First-principles data

With HSE12s, we obtain for Zr2CoNiSi2 [C2/m, no. 12] a computed bandgap of 0.00 eV.

Calculations on LiBaCa3B3N6 [R-3m] with DD-r2SCANH yield a computed lowest direct bandgap of 5.198 eV.

With r2SCAN+rVV10, we obtain for Pb2CdBeTe4 [P3m1] a directionally averaged hole effective mass (harmonic mean) of 0.502 m_0.

Calculations on Zn2PN3 [Cmc21] (-2.4% uniaxial strain along [100]) with PET-OMAD-S (machine-learned potential) yield a strain energy of 4.788 meV/atom and a uniaxial stress (+ tensile, − compressive) of -6.268 GPa.